DFT results

crystal, space group, case, theory, specific surface energy [J m⁻²]
MgMnGe2O6, C2/c, "(001) surface, ending in 2 O over O", r2SCAN+U, 1.30
chromium tantalum selenide (CrTa2Se6), No. 12, "(10-1) slab, top layer half a layer of Se, then Se, Ta, half a layer of Se and Cr", r2SCAN+rVV10, 0.34